{"compound": "clean (-111)-oriented monoclinic ZrO2 surface", "system": "Cl atom (bonded to Cl) of intact adsorbed Cl2, coverage 0.75 per nm²", "method": "r2SCAN ΔSCF on r2SCAN+rVV10 geometries", "remark": "not checked against measurements; at best metastable, as a reacted form is lower", "initial-state part of the Cl 2p3/2 shift (relative to Cl bonded to Cl in gaseous Cl2) [eV]": -0.24}